First-principles data

compound  space group  theory  valence-band hole effective mass within the ab plane [m_0]  hole effective mass along the c axis [m_0]
NaScVCl6  P-31c, no. 163  r2SCAN+U  23  20